Computed values

Formula  Space group  System  Theory  Remark  Weakest principal phosphorus-31 hyperfine coupling [MHz]  ³¹P hyperfine parameter A_yy (principal value of intermediate magnitude) [MHz]  ³¹P principal hyperfine coupling constant (largest in magnitude) [MHz]
zinc-blende GaP  F-43m  interstitial H, charge 0, spin 1/2, about C3v symmetry, nucleus: P with 4 Ga at 2.35 to 2.36 Å, 4.52 Å from the atom with the most spin, mean of 6 alike  DFT-HSE06  this charge is never the stable one; the isotropic part lacks core polarization  9.90  10.2  16.3